{"formula": "GaBNP", "sg": "C2/m", "case": "freestanding sheet, 1L nanosheet", "xc": "r²SCAN+D3(BJ)", "mean NN distance [angstrom]": 1.650, "out-of-plane distance between the outermost atoms [angstrom]": 3.271, "cell length a [angstrom]": 3.232, "b-axis lattice constant [angstrom]": 5.624}
{"formula": "ZrCoPt2", "sg": "I4/mmm", "case": "(100) surface, 3.9 Å film", "xc": "r²SCAN", "mean NN distance [angstrom]": 2.708, "z_max − z_min of the slab's atomic positions [angstrom]": 2.063, "smallest interatomic separation [angstrom]": 2.702}
{"formula": "Mg2HgS3", "sg": "Fdd2", "case": "(010) surface, thickness t = 6.1 Å", "xc": "HSE06", "mean NN distance [angstrom]": 2.393, "z_max − z_min of the slab's atomic positions [angstrom]": 4.168, "smallest interatomic separation [angstrom]": 2.368}
{"formula": "Sr2Ca4La", "sg": "P3m1", "case": "(11-20) surface, thickness t = 7.8 Å", "xc": "r²SCAN", "mean NN distance [angstrom]": 3.773, "z_max − z_min of the slab's atomic positions [angstrom]": 6.715, "smallest interatomic separation [angstrom]": 3.166}